Q: What does r2SCAN give for Sn₃TiO₈ in Pc?
A: The ρ_calc is 6.28 g/cm^3, the ΔE vs. competing phases is 18 meV atom⁻¹ and the cohesive energy of the solid is 5.31 eV per atom.